## clean Si(001)-2×1, band of the rock of SiH3 bonded to Si (2 modes per cell) at the reacting site after the step Si2H6(g) → Si2H5* + H* (at neighbouring atoms of two dimers in one row (bare Si and bare Ge)), 2.4 nm² cell
r²SCAN+rVV10 results
remark: the product may have lower forms
intensity-weighted average harmonic wavenumber: 494 cm-1
harmonic vibrational frequency upon H-to-D isotopic substitution: 372 cm-1

## α-cristobalite SiO2(101) with 4.9 single silanols per nm², band of the bend of OH bonded to Si (mixed with the motion of the slab's own bonds; the higher in wavenumber of 2 such; one mode per cell) at the reacting site before the step O-H* + SiH3(NiPr2) → O-SiH3* + HNiPr2, 1.6 nm² cell
rev-vdW-DF2 results
remark: such values missed their lab check in r2SCAN+rVV10
harmonic frequency: 975 cm-1